Computed values

[PBEsol on HSE06 geometries] A-lanthana, v_O center, charge -2, spin 1, on the O site with 4 La at a mean 2.39 Å, about C3v symmetry, nucleus: La with 7 O at 2.36 to 2.78 Å, 5.43 Å from the atom with the most spin, mean of 3 alike: N↑ − N↓ in the atom's Voronoi cell = 0.035 electrons
[HISS + transition-state theory with a kT/h prefactor] •C≡Si3 defect near the interface of SiO2 on polar-face 4H-SiC in model 4, 0.8 Å into the 4H-SiC from interface 2, the C face, (000-1), of 4H-SiC against SiO2, total charge 0, reaction: C• + H2 → C-H + H (remark: one path at one site in one model; the products have a lower arrangement; the same calculation in HSE06 missed its lab check): decadic logarithm of the ZPVE-corrected rate constant of the reverse reaction in s⁻¹ at 125 °C = 7.1, decadic logarithm of the ZPVE-corrected rate constant of the reverse reaction in s⁻¹ at 400 °C = 9.7
[rev-vdW-DF2] solid C12H26Br2N2Si (SMILES CC1C(C)N(C(C)(C)C)[Si](Br)(Br)N1C(C)(C)C), molecular crystal, space group P21/c, 4 formula units per primitive cell, an ordered model of a disordered crystal: ⟨Si–Br⟩ = 2.267 angstrom, ⟨Si–N⟩ = 1.705 angstrom, closest intermolecular H···H contact = 2.11 angstrom, shortest Br···H contact between neighbouring molecules = 2.95 angstrom, closest intermolecular Br···Br contact = 3.64 angstrom
[r2SCAN on r2SCAN+rVV10 geometries] bare RuAl(110) surface, surface Ru atom (bonded to H, 6 Al and 4 Ru, and to Si of the adsorbate; 0.1 Å above the adsorbate-free surface's top heavy atom; one of 2 alike) beside reacted SiH3Cl (split into SiH (on Ru), 2 × H (on Ru) and Cl (on Al and Ru)), at a coverage of 1.00/nm² (remark: other products may be lower): ground-state Bader charge of Ru = -1.86 e, Bader charge of Ru with the core hole (hole charge included) = -1.71 e
[rev-vdW-DF2] otherwise hydrogen-saturated 2×1 silicon (001) surface, band of the rock of SiH3 bonded to Ge (2 modes per cell) at the reacting site after the step SiH4(g) → SiH3* + H* (at the two atoms of one dimer (bare Si and bare Ge)), computational cell 2.4 nm² in area (remark: not checked against measurements; the product may have lower forms): IR band intensity per simulation cell (electric field along the surface normal) = 1.0 km/mol
[ωB97M-V//ωB97X-D3(BJ)] gas-phase dissociative electron attachment e⁻ + Ga(allyl)Me → Ga(allyl) + CH3⁻ (remark: not checked against measurements): thermochemical onset at 0 K = 1.10 eV
[LDA] anatase-type TiO2 containing 1 interstitial H and 1 Ti-site Al for every 16 formula units, most stable arrangement identified, P1 cell fully relaxed at 0 GPa, ideal anatase axis convention with a ≤ b (remark: the same calculation in r2SCAN+rVV10 missed its lab check): soft-mode frequency ω_s in the a direction = 257 cm⁻¹, soft-mode frequency along the b axis = 251 cm⁻¹, frequency of the c-polarised soft phonon = 339 cm⁻¹, proportion of the ionic dielectric response along a arising from the soft phonon = 0.36, soft-mode share of the b-axis lattice permittivity = 0.29, proportion of the ionic dielectric response along c arising from the soft phonon = 0.16
[r2SCAN+rVV10] aminated monoclinic HfO2(001), with 3.8 bridging NH2 and 3.8 bridging OH per nm², after adsorbing 7.6 HCl per nm², 1.05 nm² cell (remark: a rebuilt layer, which a real surface needn't reach; the starting surface has a lower form): mean Bader charge of added H bonded to 1 N = 0.46 e, d(H-N), mean for added H bonded to 1 N = 1.029 angstrom
[HSE06+rVV10 on r2SCAN+rVV10 geometries] 1T-PtS2 monolayer, free-standing, with one top-side S point vacancy and one Na atom, adsorption from the upper side, 47 sheet atoms per supercell: highest occupied level relative to vacuum on the atom side = -5.30 eV, lowest unoccupied molecular orbital (LUMO) energy with respect to the vacuum on the atom's side of the sheet = -4.29 eV
[r2SCAN-D4//ωB97X-D3(BJ)] gas-phase dissociative electron attachment e⁻ + GaMe2(CF3) → GaMe(CF3)⁻ + CH3 (remark: not checked against measurements): thermochemical onset at 0 K = 1.26 eV
[transition-state theory on CCSD(T)//PBE0-D3(BJ) with Lindemann falloff] the gas-phase reaction CH3CHCCCH2 → CH3CCCCH + H2 (remark: the same calculation in ωB97M-V missed its lab check on main-group rates): log10 of the rate constant in s⁻¹ at 300 °C in 100 Pa of N2 = -17.3
[HSE06 on r2SCAN+rVV10 geometries] layered hexagonal (held flat) Al0.75Sc0.25N with Ga on 8.33% of the cation sites, clamped to the wurtzite phase's (0001) plane at +2% biaxial strain, one quasi-random Al32Sc12Ga4N48 cell (remark: not checked against measurements): energy relative to the wz film = 181.6 meV per formula unit
[optB88-vdW//r2SCAN+rVV10] a-Al2O3 with a surface OH coverage of 7.2 per nm², TiCl4 adsorbed, 1.11 nm² of surface per supercell (remark: not checked against measurements; one patch of a glass that a learned potential made; the slab has a lower form): adsorption energy for molecular (undissociated) adsorption, negative if favorable = -1.52 eV
[r2SCAN-D4//ωB97X-D3(BJ)] electron-induced cleavage of a free C2F3I molecule into neutral CFI, the CF2⁺ fragment ion and 2 outgoing electrons, parent molecule: trifluoroiodoethylene: thermochemical onset at 0 K = 14.86 eV
[optB88-vdW//rev-vdW-DF2] CHCHCCCH* → CHCHC* + CHC* on Ni/Si-terminated NiSi(111) (remark: the same calculation in rev-vdW-DF2 missed its lab check; no saddle was found on the path): proposed-path barrier height above the adsorbed initial state = 1.71 eV
[HSE06-D3(BJ)//r2SCAN+rVV10] β-Si3N4(0001) slab carrying 6.0 OH and 6.0 NH surface groups per nm², full inhibitor layer of trimethoxy(propyl)silane (bound by Si(nPr)(OMe)3 + H* → SiC5H13O2* + CH4O), surface cell area 1.50 nm², 2.0 molecules nm⁻² (remark: r2SCAN+rVV10 missed its lab check on layers' densities and losses; the slab has a lower form; this layer may not form): mean reaction energy, ΔE_rxn, per molecule = -0.93 eV, reaction energy for returning the most weakly bound molecule to the layer = -1.13 eV
[LAK on r2SCAN geometries] low-density amorphous InGaZnO4 (4.75 g/cm³), O atom (bonded to 1 In and 2 Zn; 3.42 Å from the defect) at interstitial H (charge +1; as a hydroxyl; nearest metals Zn at 2.4 Å, In at 2.5 Å, Zn at 2.6 Å, Ga at 3.3 Å and Ga at 3.7 Å) (remark: such values missed their lab check; a learned potential made the glass): ¹⁷O quadrupole coupling constant (C_Q) = 5.14 MHz
[ωB97M-V//ωB97X-D3(BJ)] gaseous MoCl(NCMe), name: (acetonitrile)chloromolybdenum (remark: a ground state's spin is unsure): energy of the relaxed cation relative to the cation at the neutral geometry = -0.31 eV
[r2SCAN+rVV10//PBE0-D3(BJ)] the gas-phase reaction Ni(CH2CHCH2)Cp → Ni(CH2CHCH2) + Cp (remark: not checked against measurements): ΔH_rxn at 298 K = 415.2 kJ mol⁻¹
[harmonic transition-state theory on RPBE//rev-vdW-DF2] the reaction Me-amd* + N2H4* → HMe-amd* + NH2NH* on Rh(111), HMe-amd: N,N'-dimethylacetamidine, Me-amd: N,N'-dimethylacetamidinate: log10 of the forward rate constant in s⁻¹ at 200 °C, per site at unit coverages = 1.8, log10 of the forward rate constant in s⁻¹ at 300 °C, per site at unit coverages = 3.3, log10 of the forward rate constant in s⁻¹ at 400 °C, per site at unit coverages = 4.4, base-10 logarithm of the per-site reverse rate constant in s⁻¹ at 300 °C and unit coverages = 6.3
[r2SCAN+rVV10] BPSG with an atomic ratio B:P:Si = 3:2:14 (modeled as Si28B6P4O75), reaction Si-O + NH3 → Si-NH2 + H-O of one molecule with one Si-O bond, in the final state of the reaction at Si in 4-fold O coordination, cleaving a typical 1.61 Å bond to O that linked 2 Si at an angle of 139° (remark: the glass is a bond-switching model; other bonds change too): separation between the Si under attack and the departing O = 3.77 angstrom, Si(attacked)–N(molecule) distance = 1.75 angstrom, internuclear distance r from the transferred H to the N of the attacking molecule = 3.39 angstrom, r(leaving O···transferred H) = 0.98 angstrom
[rev-vdW-DF2] decomposition of adsorbed cyclo[CH2CH2CH2CHCH2CH2CHCH] to adsorbed 1,5-cyclooctadiene and adsorbed H on Ru(0001), cod: 1,5-cyclooctadiene: d(C–H) at the transition state for the bond being cleaved = 1.57 angstrom, modulus of the imaginary harmonic frequency of the transition structure on a rigid slab = 915 cm⁻¹, net QTAIM charge on the adsorbate in the transition state = -0.59 e, change in forward activation energy on including zero-point energy = -0.15 eV
[RPBE ΔSCF on r2SCAN+rVV10 geometries] bare NiAl(110) surface, Si atom (in H7NSi3; bonded to 3 H and N) of reacted trisilylamine (split into H7NSi3 (on Al and Ni) and 2 × H (on Ni)), at a coverage of 1.08/nm² (remark: its lab check passed, but had no case like this; other products may be lower): BE(Si 2p3/2) relative to the Fermi edge with single-line experimental calibration = 101.00 eV
[transition-state theory with Eckart tunneling on r2SCAN-D4//ωB97X-D3(BJ)] gas-phase metathesis MoOCl3 + SiH3N(CH3)2 → MoO(N(CH3)2)Cl2 + SiH3Cl (remark: not checked against measurements; overstated, as the saddle lies below the reactants): log10(k_∞/cm³ molecule⁻¹ s⁻¹) at 100 °C = -13.2, log10(k_∞/cm³ molecule⁻¹ s⁻¹) at 200 °C = -13.8, log10(k_∞/cm³ molecule⁻¹ s⁻¹) at 300 °C = -14.1, log10(k_∞/cm³ molecule⁻¹ s⁻¹) at 400 °C = -14.4